Computed values

Sr6Sb3O (Cmc21) was studied in r²SCAN+rVV10, where its ratio of the second-largest to the largest principal plasma energy equals 0.63, its flat-surface solar absorptance equals 75 %, its daylight transmittance at a film thickness of 10 nm equals 55 %, its localized surface plasmon resonance quality factor −ε_1/ε_2 at 633 nm equals 0.00, its optical reflectivity at a wavelength of 633 nm equals 27 % and its polarised reflectance contrast ΔR at 633 nm equals 3 points.
Ca4Rh3C5 (C2/m) was studied in DFT-r2SCAN, where its ratio of the second-largest to the largest principal plasma energy equals 0.44, its flat-surface solar absorptance equals 58 %, its daylight transmittance at a film thickness of 200 nm equals 0.00 %, its localized surface plasmon resonance quality factor −ε_1/ε_2 at 555 nm equals 0.00, its optical reflectivity at a wavelength of 555 nm equals 37 % and its polarised reflectance contrast ΔR at 555 nm equals 8 points.